Computed values

Within DFT-PBEsol, Si substituting for Ge in K4Au7Ge2 (R-3m) (1 in 4) is found to have a substitution energy of -0.2 eV.
A Cu_Ag center in Ag6Ca2Zn (P-3m1, No. 164) (1 in 18) was studied in DFT-r2SCAN, where its substitution energy equals 0.3 eV.
Within DFT-r2SCAN, a Nb_V center (next to 4 Al and 8 V) in Al3V5 (C2/m, No. 12) (1 in 20) is found to have a substitution energy of 0.1 eV.
An As_Se center (site 1 of 3) in ordered GaSe0.375S0.625 (P1, No. 1) (1 in 6) was studied in MS0 (remark: doubtful: it includes the strain energy of another functional's geometry), where its substitution energy equals 1.9 eV.